zinc-blende SiGe (F-43m, no. 216), Si-site Se, ordered alloy, +1 charge state, S = 1/2, approximately T$_d$ symmetry / r²SCAN on HSE06 geometries / spin population summed over all Ge atoms: 0.72 electrons / spin population summed over all Se atoms: 0.03 electrons / spin population summed over all Si atoms: 0.26 electrons
O interstitial near the amorphous HfO$_2$/amorphous InGaZn$_4$O$_7$ interface, in a-InGaZn$_4$O$_7$, 0.1 Å from interface 2, bonded to 2 O when q = +2 and to 1 Ga + 1 Hf + 1 Zn when q = -2 / HISS (remark: one site in one model; the same calculation in HSE06 missed its lab check) / effective correlation energy U_eff at charge state +1: 1.21 eV / effective correlation energy U_eff at charge state 0: 0.89 eV
zinc-blende GaAs (F-43m), Ga on As's site next to N on As's site, charge -1, spin 1/2, about C1 symmetry, nucleus: As with 4 Ga at 2.45 to 2.50 Å, 4.0 Å from the atom with the most spin / r²SCAN on HSE06 geometries / eQV_zz/h at the ⁷⁵As nucleus: -15.7 MHz / net spin within the atom's Voronoi cell: 0.052 electrons
a-InZnO (In:Zn = 5:1), O atom (bonded to 4 In at 2.17 to 2.29 Å), quenched sample no. 4, free of defects / LAK on r²SCAN geometries (remark: such values missed their lab check; a learned potential made the glass) / ¹⁷O QCC (C_Q): 2.55 MHz
HfO2 (Pca21), F on O's site next to F on O's site, charge +1, spin 1/2, on the O site with 3 Hf at a mean 2.10 Å and the O site with 3 Hf at a mean 2.10 Å, about C1 symmetry, nucleus: Hf with 7 O at 2.07 to 2.25 Å, 3.18 Å from the atom with the most spin / HSE06 hybrid DFT (remark: hardly checked against measurements for such a metal; this charge is never the stable one; the electron may be partly the host's own; the orbital term is left out, and may be large; the isotropic part lacks core polarization) / ¹⁷⁷Hf principal hyperfine coupling constant (smallest in magnitude): 7.41 MHz / ¹⁷⁷Hf A-tensor eigenvalue of intermediate magnitude: -14.3 MHz / largest-magnitude principal value of the ¹⁷⁷Hf hyperfine tensor: -18.6 MHz
wurtzite GaN (P63mc), Ge on Ga's site next to Mn on Ga's site, net spin 4 μB at charge +1 and 5 μB at charge 0 / r2SCAN meta-GGA (remark: from an extrapolated curve; such barriers missed their lab check, and real ones can be far lower) / classical hole capture barrier at charge 0 from the configuration coordinate diagram: 0.10 eV
gaseous Sc(iPr)Cl, name: chloro(isopropyl)scandium / ωB97M-V//ωB97X-D3(BJ) (remark: not checked against measurements) / adiabatic ionization potential: 5.80 eV
beta-Si$_3$N$_4$, Si-site Tc, charge +2, spin 1/2, about Cs symmetry, nucleus: Si with 4 N at 1.70 to 1.81 Å, 3.09 Å from the atom with the most spin, mean of 2 alike / PBEsol on HSE06 geometries (remark: the isotropic part lacks core polarization) / ²⁹Si a$_{iso}$: -22.4 MHz / silicon-29 dipolar hyperfine coupling constant (A∥ − A$_{iso}$)/2: -1.81 MHz
a-InZnO (In:Zn = 1:2), H on metal at interstitial H (charge -1) / HSE06 on r²SCAN geometries (remark: such values missed their lab check, which had only other elements; a learned potential made the glass; some sites may ionize in a larger cell; some sites aren't minima in HSE06; some sites include a lasting rearrangement of the glass; most sites probably have a lower form) / ²H NQCC magnitude abs(C_Q), averaged over the 6 sites where it is bonded to 1 In and 2 Zn: 0.053 MHz / ²H NQCC magnitude abs(C_Q), averaged over the 6 sites where it is bonded to 2 Zn: 0.054 MHz
Ru(0001), with a quarter layer of O in hcp hollows (2×2), band of the Hf-N stretch of N bonded to two C and Hf (mixed with the rock of CH3 bonded to N; the higher in wavenumber of 2 such; one mode per cell) at the reacting site after the step Hf(NMe2)4 → Hf(NMe2)3* + NMe2*, 1.0 nm² cell / r²SCAN+rVV10 (remark: the product may have lower forms) / bond length averaged over the stretching bonds: 2.054 angstrom / Cartesian force constant of the bonded pair projected onto the bond axis: 14.4 eV/Å² / portion of the band attributable to the stated motion: 32 %
reaction CoH(PF3)4(g) + 2 SiH3CH3(g) → CoSi2(s) + 4 PF3(g) + 5/2 H2(g) + 2 CH4(g) / r²SCAN+rVV10//rev-vdW-DF2 (remark: this method missed its lab check, putting depositions too far uphill) / ΔE$_{elec}$ of reaction: 0.70 eV / reaction free energy at 200 °C with each gas at 1 bar: -3.04 eV / reaction free energy at 300 °C with each gas at 1 bar: -3.77 eV / reaction free energy at 400 °C with each gas at 1 bar: -4.48 eV
w-AlN, defect pair of Al-site Ca and Al-site Sc, charge +1, spin 1, about Cs symmetry, nucleus: Al with 4 N at 1.86 to 1.90 Å, 1.9 Å from the atom with the most spin, mean of 2 alike / HSE06 hybrid DFT (remark: the isotropic part lacks core polarization) / ²⁷Al principal hyperfine constant A$_{ii}$ (smallest in magnitude): -11.7 MHz / principal ²⁷Al hyperfine coupling of second-largest magnitude: -13.0 MHz / principal ²⁷Al hyperfine coupling of largest magnitude: -13.2 MHz
nitrogen dangling bond with three Ga neighbours plus an added F atom, near the interface of a HfO$_2$ on GaN(0001) stack, distance from interface 2 1.2 Å, within GaN, (000-1) N-face in contact with HfO$_2$ / HSE06 hybrid DFT (remark: one site in one model; the passivant doesn't stay bonded at the defect; the defect moves or rebonds away from this site; its depth differs with its charge) / net spin moment of the cell at charge -2: 0.00 Bohr magnetons / nearest-neighbour distance of the F atom (F–Hf), q = -2: 2.121 angstrom / IAO partial charge on F (charge state -2): -0.46 e
H at an interstitial site near the interface between (11-20)-oriented 4H-SiC and its SiO$_2$ overlayer, site in a-SiO$_2$ at 1.8 Å from interface no. 1, coordinated by 1 O in the +1 state and by 1 O in the -1 state / HSE06 hybrid DFT (remark: one site in one model; its rebonding leaves an atom further out short of a bond; the defect moves or rebonds away from this site; the H stays a proton, with its electrons on the stack's own atoms; its depth differs with its charge; this method missed its lab check; includes rebonding) / ΔQ (+1/-1): 4.0 amu^½ Å
Si solute at the Σ5(001) twist GB in bcc W, boundary loaded with 1.0 solute atoms per nm² / RPBE (remark: the same calculation in r2SCAN missed its lab check) / most negative segregation energy among the sites, from the most stable site in bulk W (negative = attractive): -1.46 eV
P21/c HfO$_2$ with 9.38% of the cations replaced by Ga and 9.38% by V, fully relaxed Hf$_{26}$Ga$_3$V$_3$O$_{64}$ supercell, one special quasi-random structure / r²SCAN+rVV10 (remark: not checked against measurements) / short lattice constant of the pseudocubic cell: 5.063 angstrom / intermediate edge length of the pseudocubic cell: 5.065 angstrom / longest pseudocubic axis: 5.323 angstrom